Computed values

With DFT (PBEsol), we obtain for a neutral O interstitial in Fe3Ni20B6 [Fm-3m] (29-atom cell, from the pure elements) a defect formation energy of 2.27 eV.
With HSE06 hybrid DFT, we obtain for a neutral La vacancy defect (Vac(La)) in La2Ir4ZnGe3 [P-4m2] (30-atom cell, from the pure elements) (remark: doubtful: it includes the strain energy of another functional's geometry) a defect formation energy of 4.80 eV.
With r2SCAN+rVV10, we obtain for a neutral Ti interstitial in Ti2N [P-3m1] (27-atom cell, N-rich) a defect formation energy of 7.23 eV.
Calculations on a neutral Pd-on-Nb antisite (Pd(Nb)) (site 1 of 2) in Ti4Nb3Pd [Pmmm] (32-atom cell, from the pure elements) with HSE06 hybrid DFT (remark: doubtful: it includes the strain energy of another functional's geometry) yield a defect formation energy of -1.90 eV.
Calculations on a neutral In vacancy defect (Vac(In)) (site 1 of 2) in Pd15AuIn4 [P4/mmm] (40-atom cell, from the pure elements) with DFT (PBEsol) yield a defect formation energy of 3.55 eV.
Calculations on a neutral Pb interstitial (Pb(i)) in rocksalt lead sulphide (32-atom cell, Pb-rich) with r2SCAN meta-GGA yield a defect formation energy of 3.50 eV.
With PET-OMAD-S (machine-learned potential), we obtain for a neutral Pt-on-Ge antisite (Pt(Ge)) (next to 3 Pd and 6 Pt) in PdPtGe [P31m] (27-atom cell, from the pure elements) a defect formation energy of 2.64 eV.
With vdW-DF, we obtain for a neutral Br vacancy (site 2 of 3) in K2Li3Br5 [C2/m] (30-atom cell, from the pure elements) (remark: doubtful: it includes the strain energy of another functional's geometry) a defect formation energy of 4.69 eV.
Calculations on a neutral Sn vacancy defect (Vac(Sn)) in Ba2Ag4SnGe3 [P-4m2] (40-atom cell, from the pure elements) with DFT (PBEsol) (remark: doubtful) yield a defect formation energy of 1.43 eV.
Calculations on a neutral In-on-Ga antisite (site 4 of 4) in In2Ga2P3As [P1] (32-atom cell, from the pure elements) with r2SCAN meta-GGA yield a defect formation energy of 0.27 eV.
Calculations on a neutral Sb vacancy defect (Vac(Sb)) (site 1 of 3) in Ca2Pd3AgSb4 [P-4m2] (30-atom cell, from the pure elements) with DFT-LDA (remark: doubtful: it includes the strain energy of another functional's geometry) yield a defect formation energy of 1.58 eV.
With PET-MAD-S 1.6 (machine-learned potential), we obtain for a neutral Hf vacancy defect (Vac(Hf)) (site 3 of 4) in Hf4S3Se3Te2 [P3m1] (36-atom cell, from the pure elements) (remark: doubtful: it includes the strain energy of another functional's geometry) a defect formation energy of 5.15 eV.